{"formula": "amorphous Ga-Zn oxide (Ga:Zn = 2:1)", "case": "Ga atom (with a share of the trapped electrons; neighbours O at 1.84, 1.95 and 2.07 Å; nearest metal Ga at 2.64 Å; 1.54 Å from the defect) at an O vacancy (charge 0; the missing O was bonded to 3 Ga; nearest metals Ga at 1.4 Å, Ga at 1.5 Å, Ga at 2.8 Å, Ga at 3.4 Å and Ga at 3.6 Å)", "xc": "r2SCAN meta-GGA", "remark": "a learned potential made the glass; includes a lasting rearrangement of the glass", "gain ΔN_s in sphere-integrated s-state occupation, referenced to the same atom in the defect-free system": 0.06}